First-principles data

Ag3S4Ti in #215; PBEsol (remark: without LO-TO splitting); highest zone-center phonon frequency: 410 cm⁻¹